| Compound | Symmetry | Case | Method | Remark | Result |
|---|---|---|---|---|---|
| Sr2PoS | P4/mmm | - | r2SCAN | - | average ε_∞ 5.179; isotropically averaged refractive index n(λ → ∞) 2.276; birefringence n_∥ − n_⊥ relative to the optic axis -0.037 |
| TaV | P4/mmm, no. 123 | superlattice with a 3 + 3 repeat | PET-OMAD-S (machine-learned potential) | - | average volume per atom 15.4 Å³/atom |
| Hf2TaN3 | C2/m, no. 12 | - | r2SCAN | - | a 5.472 Å; length of lattice vector b 9.550 Å; lattice parameter c 3.167 Å; density 14.26 g cm⁻³; average distance from each atom to its closest neighbor 2.223 Å; Hf–neighbour distance averaged over the 6 closest atoms 2.234 Å |
| WSi3C4 | Amm2 | -4.5% biaxial strain in the (001) plane, other dimensions held | GFN1-xTB (tight binding) | without LO-TO splitting | top zone-centre optical mode 861 cm^-1 |
| LaBiRuAlO6 | R3, no. 146 | - | rMGGAC | - | magnetization M 0.10 Bohr magnetons per atom |
| Ga2Al3Sb5 | R3m, no. 160 | at a pressure of 4 GPa | PBEsol | doubtful | ε_s 14.3 |
| Nb2Ti2CN | Pm | on the lattice of Hf2Ti2CN | PBEsol | - | density of electronic states g(E) within roughly 0.2 eV on either side of the Fermi level 0.507 states/eV per atom; direction-averaged Drude plasma frequency 3.193 eV; product of resistivity and electron mean free path, averaged over directions 16.73 10⁻¹⁶ Ω m² |
| scandium dioxide | C2/m, no. 12 | under uniaxial strain of -1.5% in the [100] direction | PBEsol | - | lowest Γ-point phonon frequency excluding acoustic modes (imaginary reported as negative) 191.5 cm^-1 |